Simulation summary

When vacancy-mediated nickel diffusion in rhodium silicide in Pnma, No. 62 (Rh-substitutional, in a pair with V_Rh, axes chosen so that c > a > b, rich limits at Δμ_i = 0 or zero vacancy formation energy, whichever is reached first, without other compounds) is calculated with r²SCAN (remark: this method missed its lab check; diffusion in real samples may be far faster), the Q with thermal equilibrium vacancies (Rh-rich limit) is 5.60 eV and the Q with thermal equilibrium vacancies (Si-rich limit) is 3.91 eV.
When Rh migration by the vacancy mechanism in RhAl in Pm-3m (self-diffusion, rich limits set by the pure elements or spontaneous vacancies, ignoring other compounds) is calculated with optB86b-vdW on r2SCAN geometries (remark: the same calculation in r2SCAN missed its lab check; diffusion in real samples may be far faster), the Q with thermal equilibrium vacancies (Rh-rich limit) is 5.06 eV and the Q with thermal equilibrium vacancies (Al-rich limit) is 3.33 eV.